* amorphous Si18.6Al10.2Ba10.2Sr5.3O31.2N24.5: r2SCAN+rVV10 (remark: a learned potential made the glass) harmonic lattice specific heat CV at 500 K 0.596 J/(g K), harmonic lattice specific heat CV at 600 K 0.626 J/(g K)
* amorphous Al-Si-Mg-O (cation ratio Al:Si:Mg = 64:29:7): r2SCAN+rVV10 (remark: a learned potential made the glass) harmonic lattice specific heat CV at 500 K 1.00 J/(g K), harmonic lattice specific heat CV at 600 K 1.06 J/(g K)
* amorphous germanium-antimony-tellurium (7 at.% Ge, 27 at.% Sb and 66 at.% Te): r2SCAN+rVV10 (remark: a learned potential made the glass) harmonic lattice specific heat CV at 100 K 0.172 J/(g K), harmonic lattice specific heat CV at 150 K 0.188 J/(g K), harmonic lattice specific heat CV at 200 K 0.195 J/(g K), harmonic lattice specific heat CV at 250 K 0.198 J/(g K), harmonic lattice specific heat CV at 300 K 0.200 J/(g K), harmonic lattice specific heat CV at 400 K 0.202 J/(g K)
* amorphous Si-Al-B-O (cation ratio Si:Al:B = 57:38:5): r2SCAN+rVV10 (remark: a learned potential made the glass) harmonic lattice specific heat CV at 500 K 0.995 J/(g K), harmonic lattice specific heat CV at 600 K 1.06 J/(g K)
* amorphous Hf-Al-Ta-O (cation ratio Hf:Al:Ta = 59:24:17): r2SCAN+rVV10 (remark: a learned potential made the glass) harmonic lattice specific heat CV at 500 K 0.373 J/(g K), harmonic lattice specific heat CV at 600 K 0.387 J/(g K)
* amorphous germanium-tellurium-sulfur (9 at.% Ge, 71 at.% Te and 20 at.% S): r2SCAN+rVV10 (remark: a learned potential made the glass; the alloy has partly unmixed) harmonic lattice specific heat CV at 100 K 0.183 J/(g K), harmonic lattice specific heat CV at 150 K 0.207 J/(g K), harmonic lattice specific heat CV at 200 K 0.219 J/(g K), harmonic lattice specific heat CV at 250 K 0.226 J/(g K), harmonic lattice specific heat CV at 300 K 0.230 J/(g K), harmonic lattice specific heat CV at 400 K 0.234 J/(g K)
* amorphous Si-P-Mg-O (cation ratio Si:P:Mg = 70:16:14): r2SCAN+rVV10 (remark: a learned potential made the glass) harmonic lattice specific heat CV at 100 K 0.271 J/(g K), harmonic lattice specific heat CV at 150 K 0.425 J/(g K), harmonic lattice specific heat CV at 200 K 0.553 J/(g K), harmonic lattice specific heat CV at 250 K 0.660 J/(g K), harmonic lattice specific heat CV at 300 K 0.749 J/(g K), harmonic lattice specific heat CV at 400 K 0.885 J/(g K)
* amorphous Sn-In-W-Zn-O (cation ratio Sn:In:W:Zn = 68:18:8:6): r2SCAN+rVV10 (remark: a learned potential made the glass) harmonic lattice specific heat CV at 500 K 0.431 J/(g K), harmonic lattice specific heat CV at 600 K 0.446 J/(g K)
* amorphous SiB3.5C5.5 (ρ = 2.907 g/cm³): r2SCAN+rVV10 (remark: a learned potential made the glass) harmonic lattice specific heat CV at 100 K 0.125 J/(g K), harmonic lattice specific heat CV at 150 K 0.291 J/(g K), harmonic lattice specific heat CV at 200 K 0.479 J/(g K), harmonic lattice specific heat CV at 250 K 0.664 J/(g K), harmonic lattice specific heat CV at 300 K 0.834 J/(g K), harmonic lattice specific heat CV at 400 K 1.11 J/(g K)
* amorphous Si91Ca9 oxynitride with 29% N: r2SCAN+rVV10 (remark: a learned potential made the glass) harmonic lattice specific heat CV at 500 K 0.951 J/(g K), harmonic lattice specific heat CV at 600 K 1.02 J/(g K)
* amorphous Hf-Y-Nb-Zr-O (cation ratio Hf:Y:Nb:Zr = 58:20:16:6): r2SCAN+rVV10 (remark: a learned potential made the glass) harmonic lattice specific heat CV at 100 K 0.135 J/(g K), harmonic lattice specific heat CV at 150 K 0.204 J/(g K), harmonic lattice specific heat CV at 200 K 0.257 J/(g K), harmonic lattice specific heat CV at 250 K 0.297 J/(g K), harmonic lattice specific heat CV at 300 K 0.326 J/(g K), harmonic lattice specific heat CV at 400 K 0.363 J/(g K)
* amorphous Si-B-Y-O (cation ratio Si:B:Y = 36:35:29): r2SCAN+rVV10 (remark: a learned potential made the glass) harmonic lattice specific heat CV at 100 K 0.240 J/(g K), harmonic lattice specific heat CV at 150 K 0.364 J/(g K), harmonic lattice specific heat CV at 200 K 0.465 J/(g K), harmonic lattice specific heat CV at 250 K 0.549 J/(g K), harmonic lattice specific heat CV at 300 K 0.618 J/(g K), harmonic lattice specific heat CV at 400 K 0.723 J/(g K)
* amorphous Hf30.6Si7.7O32.1N29.6: r2SCAN+rVV10 (remark: a learned potential made the glass) harmonic lattice specific heat CV at 500 K 0.328 J/(g K), harmonic lattice specific heat CV at 600 K 0.341 J/(g K)
* amorphous B-Al-Ba-O (cation ratio B:Al:Ba = 42:39:19): r2SCAN+rVV10 (remark: a learned potential made the glass) harmonic lattice specific heat CV at 500 K 0.745 J/(g K), harmonic lattice specific heat CV at 600 K 0.790 J/(g K)
* amorphous Si54Al25B14Ti7 oxide: r2SCAN+rVV10 (remark: a learned potential made the glass) harmonic lattice specific heat CV at 100 K 0.271 J/(g K), harmonic lattice specific heat CV at 150 K 0.426 J/(g K), harmonic lattice specific heat CV at 200 K 0.556 J/(g K), harmonic lattice specific heat CV at 250 K 0.666 J/(g K), harmonic lattice specific heat CV at 300 K 0.757 J/(g K), harmonic lattice specific heat CV at 400 K 0.895 J/(g K)
* amorphous Si79B21 oxynitride with 20% N: r2SCAN+rVV10 (remark: a learned potential made the glass; the cells have voids) harmonic lattice specific heat CV at 500 K 1.01 J/(g K), harmonic lattice specific heat CV at 600 K 1.08 J/(g K)
* amorphous germanium-tellurium-selenium (28 at.% Ge, 48 at.% Te and 24 at.% Se): r2SCAN+rVV10 (remark: a learned potential made the glass) harmonic lattice specific heat CV at 500 K 0.244 J/(g K), harmonic lattice specific heat CV at 600 K 0.245 J/(g K)
* amorphous germanium-arsenic-sulfur (35 at.% Ge, 30 at.% As and 35 at.% S): r2SCAN+rVV10 (remark: a learned potential made the glass) harmonic lattice specific heat CV at 100 K 0.245 J/(g K), harmonic lattice specific heat CV at 150 K 0.314 J/(g K), harmonic lattice specific heat CV at 200 K 0.352 J/(g K), harmonic lattice specific heat CV at 250 K 0.374 J/(g K), harmonic lattice specific heat CV at 300 K 0.387 J/(g K), harmonic lattice specific heat CV at 400 K 0.401 J/(g K)
* amorphous gallium-selenium (21 at.% Ga and 79 at.% Se): r2SCAN+rVV10 (remark: a learned potential made the glass) harmonic lattice specific heat CV at 500 K 0.318 J/(g K), harmonic lattice specific heat CV at 600 K 0.320 J/(g K)
* amorphous (Sn0.74Hf0.26)O2: r2SCAN+rVV10 (remark: a learned potential made the glass) harmonic lattice specific heat CV at 500 K 0.401 J/(g K), harmonic lattice specific heat CV at 600 K 0.414 J/(g K)
* iron-tungsten-boron glass (78 at.% Fe, 10 at.% W and 12 at.% B): DFT (r2SCAN) (remark: a learned potential made the glass) harmonic lattice specific heat CV at 100 K 0.194 J/(g K), harmonic lattice specific heat CV at 150 K 0.267 J/(g K), harmonic lattice specific heat CV at 200 K 0.308 J/(g K), harmonic lattice specific heat CV at 250 K 0.333 J/(g K), harmonic lattice specific heat CV at 300 K 0.349 J/(g K), harmonic lattice specific heat CV at 400 K 0.367 J/(g K)
* amorphous Al-Mg-O (cation ratio Al:Mg = 70:30): r2SCAN+rVV10 (remark: a learned potential made the glass) harmonic lattice specific heat CV at 100 K 0.243 J/(g K), harmonic lattice specific heat CV at 150 K 0.427 J/(g K), harmonic lattice specific heat CV at 200 K 0.586 J/(g K), harmonic lattice specific heat CV at 250 K 0.715 J/(g K), harmonic lattice specific heat CV at 300 K 0.815 J/(g K), harmonic lattice specific heat CV at 400 K 0.952 J/(g K)
* amorphous Si-Al-Sr-O (cation ratio Si:Al:Sr = 70:15:15): r2SCAN+rVV10 (remark: a learned potential made the glass) harmonic lattice specific heat CV at 500 K 0.852 J/(g K), harmonic lattice specific heat CV at 600 K 0.903 J/(g K)
* amorphous In-Si-Ge-O (cation ratio In:Si:Ge = 51:27:22): r2SCAN+rVV10 (remark: a learned potential made the glass) harmonic lattice specific heat CV at 100 K 0.190 J/(g K), harmonic lattice specific heat CV at 150 K 0.278 J/(g K), harmonic lattice specific heat CV at 200 K 0.347 J/(g K), harmonic lattice specific heat CV at 250 K 0.401 J/(g K), harmonic lattice specific heat CV at 300 K 0.443 J/(g K), harmonic lattice specific heat CV at 400 K 0.500 J/(g K)